Simulation summary

compound, space group, theory, electronic DOS at the Fermi energy [per eV per atom]
tetragonal Zr2PdZn, P4/mmm, r²SCAN, 0.66